Within DFT (r2SCAN), Na4SrCS [P-6m2] is found to have an a-axis lattice constant of 4.737 Å, a unit-cell edge length c of 8.421 Å, a density of 2.270 g/cm3 and an average distance from each atom to its closest neighbor of 2.704 Å.

rhombohedral ScTi2AlO6 [R3] (cell parameters taken from ScTi2VO6) was studied in DFT (r2SCAN), where its average distance from each atom to its closest neighbor equals 1.984 Å and its average Al-site bond length (6 nearest neighbors) equals 1.960 Å.

Within PBEsol+DMFT, tetragonal MnCo2Al2Ga2 [P4mm] is found to have a max. long-lived d moment (PM state) of 1.560 Bohr magnetons, a largest equal-time local magnetic moment of any d shell of 2.355 Bohr magnetons and a mass enhancement m*/m of 2.688.

Within DFT (LDA), tetragonal TaS2 [P42/mnm] is found to have a DOS near EF (about ±0.2 eV) of 0.466 states/eV per atom.

Within HISS, rhombohedral KSbF6 [R-3] is found to have an elastic stiffness constant C13 of 6.20 GPa, an elastic stiffness constant C33 of 19.76 GPa, an elastic stiffness constant C44 of 6.45 GPa, a ν_VRH of 0.308, a speed of sound (longitudinal, polycrystalline) of 2.353 km s⁻¹ and a polycrystalline transverse sound velocity of 1.239 km s⁻¹.

Within DFT-PBEsol, cubic CrAg3S4 [P-43m] is found to have a magnetic moment of 0.13 μB per atom.

Within hybrid DFT (HSE06), monoclinic MnAlB [C2/m] (biaxial ε∥ = +2.4%, (001) plane) is found to have a volume of 10.4 A^3/atom.

Within r2SCAN+D3(BJ), monoclinic Sn3Se5Te [Cm] is found to have a DOS near EF (about ±0.2 eV) of 0.448 states/eV per atom.